DFT results

α-cristobalite SiO₂(101) surface with 4.9 single silanol groups per nm², O atom (bonded to C and Ta; accepting an H bond from O; one of 5 alike) of intact adsorbed Ta(OMe)5, surface coverage 0.61 nm⁻²
functional: HSE06 ΔSCF on r²SCAN+rVV10 geometries
remark: its lab check passed, but had no case like this
E_B(O 1s) (adsorbate-free surface E_vac = 0, calibrated to one experimental line): 536.78 eV
binding energy offset of the oxygen 1s photoemission peak from the substrate's own peak: -1.17 eV